At the r2SCAN+rVV10 level, the reaction F* + MoO2Cl2 → MoO2FCl2* (bound by one of its O in the place of that F) on TiN(111), with a full layer of F in the places of the next N (0.93 nm² cell) (remark: not checked against measurements; other bonds change too) shows a reaction energy from the separated reactants to the adsorbed products of -1.55 eV.
According to transition-state theory on rev-vdW-DF2//r2SCAN+rVV10, the reaction [C6H6N]* + Hf(OiPr)4 → OiPr* + [C6H6N]Hf(OiPr)3 (Hf(OiPr)4 = tetraisopropoxohafnium) at a full inhibitor layer of aniline (bound by aniline + OH* → C6H6N* + H2O; 4.2 per nm²) on amorphous HfO2 with 6.7 OH per nm² (1.19 nm² cell, gas at 10 Pa) (remark: not checked against measurements; from a constrained structure, not a true saddle; one patch of a glass that a learned potential made; with estimated vibrations) has a decadic logarithm of the reverse reaction rate constant, k in s⁻¹, at 250 °C of 1.4 and a log10 of the reaction probability per impingement at T = 250 °C of -18.9.
According to r2SCAN+rVV10, SiH2I2 adsorbed on a full inhibitor layer of aniline (bound by aniline → C6H6N* + ½ H2; 2.7 per nm²), less one molecule per cell, on clean W(110) (1.48 nm² surface unit cell) has a shortest H–W distance between the molecule and the surface (H in the molecule, W in the surface) of 1.84 Å, a shortest Si–W distance between the molecule and the surface (Si in the molecule, W in the surface) of 2.44 Å, a vertical distance of the precursor's Si above the undisturbed layer's highest heavy atom of -0.4 Å and a net QTAIM (Bader) charge of the adsorbed species of -1.07 e.
At the r2SCAN+rVV10 level, the reaction [C6H12BO2]* + Ru(tmm)(CO)3 → [C6H12BO2]Ru(tmm)(CO)2* + CO (Ru(tmm)(CO)3 = tricarbonyl(trimethylenemethane)ruthenium) at a full inhibitor layer of pinacolborane (bound by HBpin → BC6H12O2* + ½ H2; 2.5 per nm²) on bare Ru(0001) (1.57 nm² cell) (remark: not checked against measurements; a structure isn't fully relaxed; from a constrained structure, not a true saddle) shows a transition-state energy referenced to the reactants at infinite separation of 2.79 eV and an E_TS − E_IS, with the adsorbed state as initial state (IS) of 3.29 eV.
At the transition-state theory on optB88-vdW//r2SCAN+rVV10 level, (1-ethyl-1,4-cyclohexadiene)(ethylbenzene)ruthenium adsorbed on amorphous SiO2 surface with a Si-CH3 density of 4.1 nm⁻² (1.45 nm² surface unit cell) (remark: not checked against measurements; one patch of a glass that a learned potential made; the slab may have a lower form) shows an Arrhenius parameter E_a of molecular desorption at 250 °C of 0.89 eV, a log10 of the molecular desorption rate constant in s⁻¹ at 150 °C of 7.7, a log10 of the molecular desorption rate constant in s⁻¹ at 250 °C of 9.7, a log10 of the molecular desorption rate constant in s⁻¹ at 350 °C of 11.1 and a log10 of the molecular desorption rate constant in s⁻¹ at 450 °C of 12.1.
According to transition-state theory on optB88-vdW//r2SCAN+rVV10, the reaction [C4H9S]* + Ru(EtCp)(dmpd) → dmpd* + [C4H9S]Ru(EtCp) (Ru(EtCp)(dmpd) = (2,4-dimethylpentadienyl)(ethylcyclopentadienyl)ruthenium) at a full inhibitor layer of butanethiol (bound by BuSH → C4H9S* + ½ H2; 6.1 per nm²) on clean Cu(111) (1.48 nm² supercell, gas pressure 10 Pa) (remark: not checked against measurements; a surface atom is drawn up, over an unknown barrier; an inhibitor lifts off the surface, over an unknown barrier; from a constrained structure, not a true saddle; its electronic state is in doubt; with estimated vibrations) has a base-10 logarithm of the unimolecular rate constant from the adsorbed state in s⁻¹ at 250 °C of -25.4.